Calculated properties

r²SCAN on r²SCAN+rVV10 geometries gives a surface Ti atom (bonded to 8 Si, and to Cl of the adsorbate; 0.1 Å above the adsorbate-free surface's top heavy atom; one of 2 alike) beside intact adsorbed ZrCl4 on clean C54 TiSi<sub>2</sub>(001) surface (0.64 nm⁻² coverage) (remark: the thin slab distorts; the surface is metastable, as it has a lower form; partly dissociated, with a bond stretched by over 18%) a Bader charge of Ti (ground state) of 1.32 e and a Bader charge of Ti (with the core hole, counting its charge) of 0.93 e. r2SCAN predicts that a Ti atom (bonded to 3 N at 2.04 to 2.06 Å and 3 O at 2.13 to 2.34 Å; in the electrode's outer plane) in a stack of amorphous HfO<sub>2</sub> sandwiched between TiN(111) electrodes with 5.2 additional O atoms/nm² (remark: one small model of the interface; the stack has a lower, rebuilt form) has a Bader charge of Ti (ground state) of 1.78 e. r²SCAN on r²SCAN+rVV10 geometries gives a surface Ti atom (bonded to 5 O; 2.7 Å below the surface's top heavy atom; one of 3 alike) of chlorinated rutile TiO2(110), with 2.6 terminal Cl and 2.6 bridging Cl per nm² a Bader charge of Ti (ground state) of 2.29 e, a Bader charge of Ti (with the core hole, counting its charge) of 2.08 e and a range of the initial-state Ti 2p3/2 shifts over the like atoms (highest less lowest) of 0.10 eV. r²SCAN on r²SCAN+rVV10 geometries predicts that a surface Ti atom (bonded to 5 N, and to Cl of the adsorbate; level with the adsorbate-free surface's top heavy atom) beside reacted SiMe3Cl (split into C3H9Si (on N and Ti) and Cl (on Ti)) on bare TiN (100) substrate (0.86 nm⁻² coverage) (remark: other products may be lower) has a Bader charge of Ti (ground state) of 1.91 e and a Bader charge of Ti (with the core hole, counting its charge) of 1.53 e.